Computed values

AlC₄LiN₈Sr₂(001) surface (space group C2/c, #15), terminated by a half-occupied layer of N over C, from the bulk band edges by HSE06 hybrid DFT => ionisation energy 6.2 eV
Cu₃OPSe₃(010) surface (space group Cm, #8), terminated by Cu over Se, from the bulk band edges by r2SCAN meta-GGA => ionisation energy 5.3 eV
CdZnSe2 (space group P3m1), (10-10) surface, ending in CdSe over ZnSe, from the bulk band edges by HSE06 hybrid DFT => ionisation energy 6.0 eV
Na2TeO3 (space group P21/c), (001) surface, ending in O (out of NaO2) over Te (out of TeO), O (out of TeO), NaO (out of NaO2), Na, Na, NaO2, TeO, TeO, NaO2 and Na, from the bulk band edges by HSE06 hybrid DFT => ionisation energy 6.1 eV
Ni3Se4O10Cl2 (space group C2/m), (010) surface, ending in 3 O over Ni, from the bulk band edges by r2SCAN+U => ionisation energy 6.8 eV
AgCuGeHgS₄(103) surface (space group I4̄, #82), terminated by Ag over S, from the bulk band edges by HSE06 hybrid DFT => ionisation energy 6.0 eV
CrF₆Sc(110) surface (space group Fm3̄m, #225), terminated by a half-occupied layer of F over ScCrF₂, from the bulk band edges by r2SCAN+U => ionisation energy 9.3 eV
BaN₂Si(041) surface (space group Cmce, #64), terminated by Ba over N and SiN, from the bulk band edges by r2SCAN meta-GGA => ionisation energy 2.4 eV
NaNbO₆Sr₃(011̄2) surface (space group R3̄c, #167), terminated by a half-occupied layer of NaSr over O, from the bulk band edges by HSE06 hybrid DFT => ionisation energy 3.9 eV
HgP2 (space group R3m), (0001) surface, ending in P over P and Hg, from the bulk band edges by r2SCAN+rVV10 => ionisation energy 5.2 eV
carbon dioxide (CO₂) (space group P4₂/mnm, #136), (001) face, terminated by CO₂ over CO₂, from the bulk band edges by r2SCAN+rVV10 => ionisation energy 8.6 eV
ClO₃SmTi(010) surface (space group C2/m, #12), terminated by ClO3SmTi over ClO3SmTi, from the bulk band edges by HSE06 hybrid DFT (remark: 4f levels left out) => ionisation energy 7.6 eV
CaCuF₄(101) surface (space group I4/mcm, #140), terminated by F over Cu, from the bulk band edges by r2SCAN meta-GGA => ionisation energy 7.5 eV
holmium aluminium borate (HoAl₃(BO₃)₄) (space group R32, #155), (011̄2) face, terminated by O over AlBO (out of HoAlB₂O₂), O and O, from the bulk band edges by HSE06 hybrid DFT (remark: 4f levels left out) => ionisation energy 8.6 eV
O₃PdSr₂(101) surface (space group Immm, #71), terminated by Sr over O, from the bulk band edges by r2SCAN meta-GGA => ionisation energy 2.3 eV
C₂O₆RbSm(111̄) surface (space group C2/c, #15), terminated by SmCO₃ over O, from the bulk band edges by HSE06 hybrid DFT (remark: 4f levels left out) => ionisation energy 6.9 eV
CaYCuTe3 (space group P21/m), (100) surface, ending in CuTe over Ca, from the bulk band edges by r2SCAN+rVV10 => ionisation energy 5.9 eV
BiO₉Ta₃(101̄) surface (space group P2₁/m, #11), terminated by Bi over 2 O, from the bulk band edges by r2SCAN meta-GGA => ionisation energy 6.7 eV
CdZnGe2As4 (space group I-4), (001) surface, ending in half a plane of CdGe over 2 As, from the bulk band edges by HSE06 hybrid DFT => ionisation energy 4.6 eV
CdMgS₄Zn₂(102) surface (space group I4̄2m, #121), terminated by CdMgS4Zn2 over CdMgS4Zn2, from the bulk band edges by HSE06 hybrid DFT => ionisation energy 6.8 eV
pre-perovskite lead(II) titanate(001) surface (space group I4/m, #87), terminated by PbTiO₃ over PbTiO₃, from the bulk band edges by HSE06 hybrid DFT => ionisation energy 6.2 eV; vs experiment: PbTiO3 (P4mm): ionisation energy = 6.9 eV (valence band maximum relative to vacuum)
O₆PtSr₄(011̄2) surface (space group R3̄c, #167), terminated by a half-occupied layer of Sr over O, from the bulk band edges by HSE06 hybrid DFT => ionisation energy 2.5 eV
Pb₃SnTe₄(001) surface (space group P4/mmm, #123), terminated by PbTe over PbTe and SnTe, from the bulk band edges by r2SCAN+rVV10 => ionisation energy 4.2 eV
OSeTe(100) surface (space group P2₁/m, #11), terminated by Se over O, from the bulk band edges by HSE06 hybrid DFT => ionisation energy 6.1 eV
Cu2SiSe3 (space group Cmc21), (100) surface, ending in CuSe over SiSe, from the bulk band edges by r2SCAN meta-GGA => ionisation energy 4.8 eV
rubidium silicofluoride (Rb₂SiF₆) (space group Fm3̄m, #225), (331) face, terminated by 2 F over Rb, from the bulk band edges by r2SCAN meta-GGA => ionisation energy 8.7 eV
Ca4CoO6 (space group R-3c), (11-20) surface, ending in 2 Ca over 2 O, from the bulk band edges by HSE06 hybrid DFT => ionisation energy 5.0 eV
Hf₃O₈Si(110) surface (space group P4̄3m, #215), terminated by 2 O over 2 Hf, from the bulk band edges by HSE06 hybrid DFT => ionisation energy 7.9 eV
As₄CdGe₂Mg(110) surface (space group I4̄, #82), terminated by As over CdGe, from the bulk band edges by HSE06 hybrid DFT => ionisation energy 5.4 eV
CaF₆Mo(011̄2) surface (space group R3̄, #148), terminated by F over 2 F, from the bulk band edges by r2SCAN+U => ionisation energy 7.3 eV
MgBeTe2 (space group I-42d), (101) surface, ending in half a plane of Te over Mg, from the bulk band edges by r2SCAN+rVV10 => ionisation energy 6.2 eV
C₈H₈CoN₄O₂S₂(010) surface (space group P2₁/c, #14), terminated by H over H and C, from the bulk band edges by HSE06 hybrid DFT => ionisation energy 5.9 eV